{"compound": "NiFeTiZrSb2", "space_group": "#11", "method": "r2SCAN+rVV10", "V/N [Å^3/atom]": 17.4}